Calculated properties

## clean Si(100)-p(2×2) with buckled dimers, surface Si atom (bonded to 3 Si, and to Pt of the adsorbate; 0.2 Å below the adsorbate-free surface's top heavy atom) beside reacted Pt(MeCp)Me3 (split into C8H13Pt (on Si) and CH3 (on Si)), θ = 0.85 nm⁻²
r2SCAN+rVV10 results
remark: other products may be lower
shortest bond length Si-Si: 2.34 Å
longest bond length Si-Si: 2.39 Å
bond length Si-Pt (to the adsorbate): 2.51 Å